Simulation summary

According to rigid-ion Morse (force field), tetragonal Mg3O4Zn (P4/mmm) (-3% uniaxial strain along [001]) has a strain energy of 7.436 meV per atom and a σ (uniaxial, tension positive) of -8.921 GPa.

At the PET-OMat-S (machine-learned potential) level, trigonal Ge5Sn3 (P3m1) (-1% biaxial strain in the (11-20) plane) shows a strain energy of 1.784 meV per atom and a mean in-plane stress (negative in compression) of -1.022 GPa.

According to DFT-PBEsol, CaTl2Si2 (P4mm) (-1% biaxial strain in the (110) plane) has a strain energy of 1.273 meV per atom and a mean in-plane stress (negative in compression) of -0.721 GPa.

According to SevenNet-l3i5 (machine-learned potential), cubic Cl3CsIRb3 (Pm-3m) (-1% uniaxial strain along [110]) has a strain energy of 0.048 meV per atom and a σ (uniaxial, tension positive) of -0.036 GPa.

According to PET-OMAD-S+D3(BJ) (machine-learned potential), trigonal As3BiCa3P2Zn6 (P31m) (+1.6% uniaxial strain along [11-20]) has a strain energy of 1.695 meV per atom and a σ (uniaxial, tension positive) of 1.723 GPa.

According to DFT-PBEsol, orthorhombic O6Pb2SnTi (Pmm2) (+1.2% biaxial strain in the (001) plane) has a strain energy of 2.725 meV per atom and a mean in-plane stress (negative in compression) of 2.878 GPa.

At the GFN1-xTB (tight binding) level, orthorhombic Al3As2P (Imm2) (+2% uniaxial strain along [100]) shows a strain energy of 2.220 meV per atom and a σ (uniaxial, tension positive) of 1.621 GPa.

At the DFT-PBEsol level, orthorhombic HfO6Pb2Ti (Pmm2) (+2% uniaxial strain along [010]) shows a strain energy of 3.285 meV per atom and a σ (uniaxial, tension positive) of 4.099 GPa.

According to CHGNet 0.3.0 (machine-learned potential), tetragonal Co3Ni3Pt2 (P-4m2) (+2% biaxial strain in the (001) plane) has a strain energy of 3.011 meV per atom and a mean in-plane stress (negative in compression) of 1.896 GPa.

At the DFT (LDA) level, trigonal C6PbSi5 (P3m1) (-1.2% biaxial strain in the (0001) plane) shows a strain energy of 5.477 meV per atom and a mean in-plane stress (negative in compression) of -6.741 GPa.

At the DFT-PBEsol level, a sheet of BiSBr (-1.5% biaxial strain in its plane) shows a strain energy of 3.678 meV per atom and a mean normal membrane stress (tension positive) of -0.962 N/m.

At the SevenNet-0 (machine-learned potential) level, cubic perovskite rubidium trifluorozincate (Pm-3m) (+1.5% shear strain between [110] and [001]) shows a strain energy of 0.340 meV per atom and a shearing stress (τ) of 0.495 GPa.

According to DFT-r2SCAN, novgorodovaite (CaCH2O3Cl) (-1% biaxial strain in the (001) plane) has a strain energy of 1.428 meV per atom and a mean in-plane stress (negative in compression) of -1.602 GPa.

According to MACE-MPA-0 (machine-learned potential), rhombohedral MgO2Zn (R-3m) (+1% uniaxial strain along [11-20]) has a strain energy of 0.675 meV per atom and a σ (uniaxial, tension positive) of 2.160 GPa.

At the DFT-PBEsol level, Fe6PtCo (P4/mmm) (+1.5% biaxial strain in the (110) plane) (remark: doubtful) shows a strain energy of 4.043 meV per atom.

According to CHGNet 0.3.0 (machine-learned potential), tetragonal Ba2NbO6Ru (P4/mmm) (+1% uniaxial strain along [110]) has a strain energy of 0.587 meV per atom and a σ (uniaxial, tension positive) of 1.292 GPa.

At the SevenNet-l3i5 (machine-learned potential) level, monoclinic AsNi2P (C2/m) (+1.6% biaxial strain in the (100) plane) shows a strain energy of 4.553 meV per atom and a mean in-plane stress (negative in compression) of 3.377 GPa.

At the GFN1-xTB (tight binding) level, rhombohedral CN3Ti4 (R-3m) (-3% biaxial strain in the (0001) plane) shows a strain energy of 23.17 meV per atom and a mean in-plane stress (negative in compression) of -14.12 GPa.

At the SevenNet-0 (machine-learned potential) level, rhombohedral sodium metaphosphate (NaPO3) (R-3c) (+3% biaxial strain in the (0001) plane) shows a strain energy of 4.650 meV per atom and a mean in-plane stress (negative in compression) of 1.644 GPa.

According to rigid-ion Morse (force field), trigonal calcium zirconium oxide (CaZrO3) (P3m1) (+2% biaxial strain in the (0001) plane) has a strain energy of 10.70 meV per atom and a mean in-plane stress (negative in compression) of 6.360 GPa.

At the DFT-PBEsol level, monoclinic Co2NiRuSi8 (P2/m) (+1% biaxial strain in the (001) plane, other dimensions held) shows a strain energy of 3.238 meV per atom and a mean in-plane stress (negative in compression) of 3.975 GPa.

At the DFT-PBEsol level, zinc-blende BeSe (F-43m) (-3.6% uniaxial strain along [111], other dimensions held) shows a strain energy of 12.88 meV per atom and a σ (uniaxial, tension positive) of -6.598 GPa.

At the Stillinger-Weber (force field) level, rhombohedral CdHgSSe (R3m) (-3% biaxial strain in the (0001) plane) shows a strain energy of 17.86 meV per atom and a mean in-plane stress (negative in compression) of -3.720 GPa.

According to MACE-MPA-0+D3(BJ) (machine-learned potential), monoclinic BiCdClO2 (P21/m) (+1% uniaxial strain along [001], other dimensions held) has a strain energy of 0.615 meV per atom and a σ (uniaxial, tension positive) of 1.017 GPa.

At the DFT-r2SCAN level, trigonal COPbV (P3m1) (+2.25% shear strain between [1-100] and [0001]) (remark: doubtful: it includes the strain energy of another functional's geometry) shows a strain energy of 0.196 meV per atom.

According to PET-OMAD-S (machine-learned potential), tetragonal CABB (Cs2AgBiBr6) (P4/mmm) (+4.5% uniaxial strain along [100]) has a strain energy of 8.885 meV per atom and a σ (uniaxial, tension positive) of 1.655 GPa.

According to MACE-MPA-0 (machine-learned potential), trigonal BLiSe2 (P3m1) (-1.5% biaxial strain in the (0001) plane) has a strain energy of 2.594 meV per atom and a mean in-plane stress (negative in compression) of -1.532 GPa.

At the DFT-PBE level, cubic diamond (carbon) (+1.5% uniaxial strain along [001]) shows a strain energy of 3.967 meV per atom and a σ (uniaxial, tension positive) of 15.19 GPa.

At the DFT-PBEsol level, tetragonal BaLi2O7Ta2 (I4/mmm) (+1.5% uniaxial strain along [110]) shows a strain energy of 1.995 meV per atom and a σ (uniaxial, tension positive) of 3.675 GPa.

According to CHGNet 0.3.0+D3(BJ) (machine-learned potential), EuBaHfTiO6 (F-43m) (-2% biaxial strain in the (001) plane) has a strain energy of 11.36 meV per atom and a mean in-plane stress (negative in compression) of -7.340 GPa.

According to DFT (LDA), R-niobia (C2/m) (-2% biaxial strain in the (001) plane) has a strain energy of 14.21 meV per atom and a mean in-plane stress (negative in compression) of -8.264 GPa.

According to CHGNet 0.3.0 (machine-learned potential), CuPt-ordered AsIn2Sb (R3m) (-1.5% biaxial strain in the (10-10) plane) has a strain energy of 0.168 meV per atom and a mean in-plane stress (negative in compression) of -0.040 GPa.